NbF4 [I4/mmm], sheet, 1 layer by PBEsol+DMFT → highest long-lived on-site d-electron moment in the paramagnetic (PM) phase 0.940 μB, maximum equal-time d-shell moment 1.361 μB